Simulation summary

| formula | case | theory | remark | layer-resolved CBM weight (layer 5, numbered bottom to top) [%] | layer-resolved CBM weight (layer 6, numbered bottom to top) [%] |
|---|---|---|---|---|---|
| 6-layer stack of BN in Ab Bc Ca Bc Ca Ab stacking | stacking order: bottom → top, anions: uppercase | r²SCAN+rVV10 | not checked against measurements | 34 | 28 |